Calculated properties

r²SCAN+U predicts that Fe3O8 in R-3m has a mass per unit volume of 4.12 g/cm3, a signed distance to the hull of all other phases (positive above) of 257 meV/atom and a DOS at the Fermi level of 0.06 per eV per atom. DFT-r2SCAN predicts that MoCoB in Pnma has a mass per unit volume of 9.11 g/cm3, a signed distance to the hull of all other phases (positive above) of 5 meV/atom, a cohesive energy of 5.90 eV atom⁻¹ and a DOS at the Fermi level of 0.26 per eV per atom. DFT-r2SCAN gives LaMn4Si2 in Cmmm (no spin) a mass per unit volume of 6.70 g/cm3, a cohesive energy of 3.91 eV atom⁻¹ and a DOS at the Fermi level of 0.681 per eV per atom. DFT-r2SCAN gives AgSbO3 in C2/m a mass per unit volume of 6.52 g/cm3 and a cohesive energy of 3.93 eV atom⁻¹. DFT-r2SCAN predicts that beta-AlGaO3 has a mass per unit volume of 4.89 g/cm3, a signed distance to the hull of all other phases (positive above) of 2 meV/atom and a cohesive energy of 5.69 eV atom⁻¹. DFT-r2SCAN gives CrFeO3 in R3c a mass per unit volume of 5.29 g/cm3, a signed distance to the hull of all other phases (positive above) of 11 meV/atom and a cohesive energy of 5.38 eV atom⁻¹. In the lab, CrFeO3 (R-3c) shows a density of 5 g/cm³. DFT-r2SCAN predicts that Ca3Mg2FeC6O18 in P-1 has a mass per unit volume of 3.02 g/cm3, a signed distance to the hull of all other phases (positive above) of 4 meV/atom and a cohesive energy of 5.90 eV atom⁻¹. DFT-r2SCAN gives BiPtSc in P4/nmm a mass per unit volume of 10.72 g/cm3, a cohesive energy of 4.73 eV atom⁻¹ and a DOS at the Fermi level of 0.414 per eV per atom. optB86b-vdW gives PdSe6I2 in P-1 a mass per unit volume of 5.49 g/cm3 and a signed distance to the hull of all other phases (positive above) of 31 meV/atom. DFT-r2SCAN gives Ca4AsCl5 in Cmmm a mass per unit volume of 2.47 g/cm3, a signed distance to the hull of all other phases (positive above) of 31 meV/atom and a cohesive energy of 4.18 eV atom⁻¹. DFT-r2SCAN gives Ti6SiN4 in Cmcm a mass per unit volume of 5.05 g/cm3, a signed distance to the hull of all other phases (positive above) of 35 meV/atom, a cohesive energy of 6.34 eV atom⁻¹ and a DOS at the Fermi level of 0.54 per eV per atom. DFT-r2SCAN predicts that Li2GeN2 in P21/c has a mass per unit volume of 3.80 g/cm3, a signed distance to the hull of all other phases (positive above) of 30 meV/atom and a cohesive energy of 3.86 eV atom⁻¹. DFT-r2SCAN gives WC-type ruthenium monoboride a mass per unit volume of 9.23 g/cm3, a signed distance to the hull of all other phases (positive above) of -58 meV/atom, a cohesive energy of 6.58 eV atom⁻¹ and a DOS at the Fermi level of 0.25 per eV per atom. DFT-r2SCAN predicts that Pb2BaCl6 in P-31m has a mass per unit volume of 4.03 g/cm3, a signed distance to the hull of all other phases (positive above) of 64 meV/atom and a cohesive energy of 3.57 eV atom⁻¹. DFT-HSE06 gives HfMoN2 in P63/mmc a mass per unit volume of 11.76 g/cm3. DFT-r2SCAN predicts that Sc3IrO in Cmcm has a mass per unit volume of 7.07 g/cm3, a signed distance to the hull of all other phases (positive above) of 40 meV/atom, a cohesive energy of 6.19 eV atom⁻¹ and a DOS at the Fermi level of 0.68 per eV per atom. r²SCAN+rVV10 gives SnTe in R3m a mass per unit volume of 6.40 g/cm3, a signed distance to the hull of all other phases (positive above) of -40 meV/atom and a cohesive energy of 3.27 eV atom⁻¹. In the lab, SnTe (Fm-3m) shows a density of 6.44 g/cm³ and a cohesive energy of 568 kJ/mol (heats of formation). DFT-r2SCAN predicts that MnOs in P-6m2 has a mass per unit volume of 14.90 g/cm3, a signed distance to the hull of all other phases (positive above) of 115 meV/atom, a cohesive energy of 5.67 eV atom⁻¹ and a DOS at the Fermi level of 0.75 per eV per atom. DFT-r2SCAN gives Ca2SbH in P4/nmm a mass per unit volume of 3.69 g/cm3, a signed distance to the hull of all other phases (positive above) of 20 meV/atom and a cohesive energy of 3.32 eV atom⁻¹. DFT-r2SCAN predicts that SrN2 in I4/mmm has a mass per unit volume of 4.15 g/cm3, a signed distance to the hull of all other phases (positive above) of -182 meV/atom, a cohesive energy of 4.44 eV atom⁻¹ and a DOS at the Fermi level of 0.03 per eV per atom. DFT-r2SCAN gives calcite-type indium borate in R-3c a mass per unit volume of 5.50 g/cm3, a signed distance to the hull of all other phases (positive above) of -90 meV/atom and a cohesive energy of 5.71 eV atom⁻¹. DFT-r2SCAN predicts that Hf4C3Sb in P63/mmc has a mass per unit volume of 12.20 g/cm3, a signed distance to the hull of all other phases (positive above) of 6 meV/atom, a cohesive energy of 7.32 eV atom⁻¹ and a DOS at the Fermi level of 0.22 per eV per atom. DFT-r2SCAN predicts that Ir3CaSi2 in Imma has a mass per unit volume of 11.59 g/cm3, a signed distance to the hull of all other phases (positive above) of 27 meV/atom, a cohesive energy of 6.35 eV atom⁻¹ and a DOS at the Fermi level of 0.30 per eV per atom. r²SCAN+U predicts that NbCrSr2O6 in Fm-3m has a mass per unit volume of 5.63 g/cm3 and a signed distance to the hull of all other phases (positive above) of -64 meV/atom.